Calculated properties

Al1 As8 Ga7 [No. 216], La_Ga defect, ordered alloy, 4a site coordinated by 4 As at an average distance of 2.46 Å, under the growth conditions most favorable for this defect, Δμ_La = -2.77 eV and Δμ_Ga = -0.02 eV relative to the elemental phases; r2SCAN with HSE06 band edges (remark: not converged with the cell's size; not checked against measurements); ΔE_f(q = +2) with the Fermi energy at the VBM: 3.29 eV; ΔE_f(q = 0) with the Fermi energy at the VBM: 2.95 eV; defect formation energy at mid-gap: 2.95 eV
zinc blende CdTe, In_Cd–H_i center, charge 0, C3v symmetry, atom: the defect's H, with 1 In as neighbours; DFT-r2SCAN; on-site force constant along the stiffest axis (all other atoms fixed): 9.47 eV/Å²; on-site force constant along the intermediate principal axis (all other atoms fixed): 1.16 eV/Å²; minimum principal value of the onsite force-constant tensor Φ_ii (all other atoms clamped): 1.15 eV/Å²; harmonic ZPE(H) − ZPE(D): 49 meV
ZrSiO4 [I41/amd], P on Si's site next to Y on Zr's site, charge +1, spin 1/2, about Cs symmetry, nucleus: Zr with 8 O at 2.06 to 2.28 Å, 2.28 Å from the atom with the most spin; DFT-HSE06 (remark: the isotropic part lacks core polarization); b(⁹¹Zr) (axial hf coupling, A∥ = a + 2b): 0.38 MHz
gaseous GeH2I, name: iodogermyl radical; binary-encounter-Bethe (BEB) theory on G0W0 levels//ωB97X-D3(BJ) (remark: not checked against measurements); incident electron energy at maximum ionization cross section: 52 eV
quartz (SiO2) [No. 154], S_O–Zr_Si center, charge -1, spin 1/2, about C1 symmetry, nucleus: Zr with 3 O at 1.97 to 2.00 Å and 1 S at 2.47 Å, part of the defect and with the most spin; r2SCAN on HSE06 geometries; N↑ − N↓ in the atom's Voronoi cell: 0.618 electrons
a-In–Ga–Zn–O with cation ratio In:Ga:Zn = 2:1:3, Ga atom (bonded to 4 O; to 5 O without the defect; 3.48 Å from the defect) at an O vacancy holding one H (charge -1; as H on metal; the missing O was bonded to 3 In and 1 Zn; nearest metals In at 2.0 Å, In at 2.1 Å, Zn at 2.4 Å, Zn at 3.2 Å and Zn at 3.2 Å); HSE06 on r2SCAN geometries (remark: such values missed their lab check; a learned potential made the glass; it may ionize in a larger cell; metals trap two of the electrons, and in HSE06 such forms are almost never as stable as charge +1; includes a lasting rearrangement of the glass); ⁷¹Ga C_Q: 21.0 MHz
an α-In2Se3-type monolayer of Al2Se3, in a form with sixfold metals and the middle anion centred (AbCaB), on its own relaxed lattice; DFT-r2SCAN (remark: not checked against measurements); relative energy (polar phase set to zero): 267.51 meV per 5-atom cell
H-covered Si(001)-2×1, band of the Si-H stretch of SiH bonded to two Si and Sn (one mode per cell) at the reacting site after the step H* + H* → H2(g) (at neighbouring atoms of two dimers in one row (Si-H and Sn-H)), 2.4 nm² cell; DFT-PBEsol (remark: the product may have lower forms); average length of the stretching bonds: 1.510 Å
rutile TiO2 with 1 Dy for Ti and 1 Ta for Ti in 16 formula units, lowest arrangement found, stress-free, space group Cm, the ideal rutile cell's axes a ≤ b, single domain at 0 K and fixed strain; DFT-PBEsol (remark: the same calculation in r2SCAN+rVV10 missed its lab check; the rutile cell can't hold a distortion that may lower it; functionals disagree on how polar it is; undoped rutile TiO2 comes out much too soft); smallest principal value of the zero-frequency dielectric tensor: 184; intermediate principal value of the static permittivity tensor: 242; ε_static (largest eigenvalue): 353
reaction C2H2* → 2 CH* on Si-terminated Mo3Si(110) precovered with 17.7 Si per nm², 1.35 nm² of surface per periodic cell; harmonic transition-state theory on r2SCAN+rVV10//rev-vdW-DF2 (remark: the same calculation in rev-vdW-DF2 missed its lab check on clean surfaces' barriers; the surface itself rearranges; the search may have missed a lower arrangement of the layer; the barrier may be too low, as DFT didn't follow the whole path); log10 of the rate constant of the forward reaction in s⁻¹ at 200 °C: -1.3; log10 of the rate constant of the forward reaction in s⁻¹ at 300 °C: 1.2; log10 of the rate constant of the forward reaction in s⁻¹ at 400 °C: 3.0; log10 of the reactive sticking coefficient at 300 °C: 0.0
a-In–Ga–Zn–O with cation ratio In:Ga:Zn = 3:1:1, O atom (bonded to 1 In, 1 Ga and 2 Zn; to 1 In, 1 Ga and 1 Zn without the defect; 2.96 Å from the defect) at an O vacancy with one H 2.7 Å away (charge -1; as H on metal; the missing O was bonded to 2 In and 1 Ga; the metals nearest to the vacant site are In at 1.5 Å, Ga at 1.7 Å, In at 2.9 Å, Zn at 3.2 Å and In at 3.3 Å); HSE06 on r2SCAN geometries (remark: such values missed their lab check; a learned potential made the glass; metals trap two of the electrons, and in HSE06 such forms are almost never as stable as charge +1; includes a lasting rearrangement of the glass); nuclear quadrupole coupling constant C_Q of ¹⁷O: 4.75 MHz
GaSe/GaSe bilayer at 0° twist with its top layer translated halfway from AbbA BccB to AbbA CaaC registry, out-of-plane pressure of 8 GPa, stacking labeled bottom to top, anions in uppercase; rev-vdW-DF2 (remark: not checked against measurements; sensitive to the choice of valence shells); enthalpy (energy) relative to the AbbA BccB stacking: 85.06 meV per unit cell; interlayer spacing d (between the facing atomic planes): 2.655 Å
indium gallium oxide (amorphous, 1 In per 2 Ga), Ga atom (bonded to 4 O; 3.72 Å from the defect) at interstitial H (charge +1; as a hydroxyl; nearest metals Ga at 2.5 Å, Ga at 2.7 Å, Ga at 2.7 Å, In at 2.7 Å and Ga at 3.3 Å); HSE06 on r2SCAN geometries (remark: such values missed their lab check; a learned potential made the glass); ⁷¹Ga C_Q: -19.7 MHz
bixbyite Y2O3, Ge_Y–N_O center, charge -1, spin 1/2, on the Y site with 6 O at a mean 2.28 Å, about C1 symmetry, nucleus: Ge with 1 N at 1.82 Å and 2 O at 1.91 to 1.95 Å, part of the defect and with the most spin; DD-PBE0 on HSE06 geometries (remark: this charge is never the stable one; the isotropic part lacks core polarization); isotropic hyperfine coupling A_iso of the ⁷³Ge nucleus: -692 MHz; b(⁷³Ge) (hyperfine tensor with A∥ = a + 2b): -18.8 MHz
solid In2(C7H16NO)2(tBu)4 (C7H16NO has SMILES CC(C)(C)NCCC[O-]), hypothetical C2/c molecular crystal with the packing of its Ga counterpart, primitive cell with Z = 4, disorder represented by an ordered model; rev-vdW-DF2; volumetric mass density: 1.312 g/cm³; unique-axis lattice constant: 11.388 Å
hexagonal wurtzite-phase CdSe, space group P6₃mc (No. 186), with In on 6.25% of the Cd sites (1.1×10^21 cm^-3), periodic doping, neutral charge state, lattice vectors held at pristine r2SCAN+rVV10 values, SOC off; LAK on r2SCAN geometries (remark: not checked against measurements; the mass is rough, as the band is strongly mixed); zone-folding-corrected Fermi velocity ratio v_F(doped)/v_F(undoped band): 0.93